| formula | symmetry | case | functional | remark | result |
|---|---|---|---|---|---|
| ScGaAlN3 | P3m1 | - | DFT-PBEsol | - | E_form -1.2 eV per atom |
| Pt7Al | Fm-3m | +3% uniaxial strain along [111], other dimensions held | DFT-PBEsol | doubtful: the average over energy may be far from the value at the Fermi level itself, and can even change the other way | DOS near E_F (about ±0.2 eV) 1.109 states/eV per atom |